r2SCAN meta-GGA run on (110) AlRh4 surface (I4/m), 16.9 Å thick film finished: surface energy σ = 2.63 J/m2
PBEsol+D3 run on (100) PbSe5Sr4 surface (I4/m), 14.7 Å thick film finished: calculated minimum direct energy gap = 2.012 eV